(010)-oriented TiMoAl$_2$ surface in Imm2, film 12.6 angstroms in thickness / mBEEF / WF 4.38 eV
(100)-oriented CaNi$_2$In$_2$ surface in I4/mmm, film 4.3 angstroms in thickness / DFT-PBEsol / WF 3.56 eV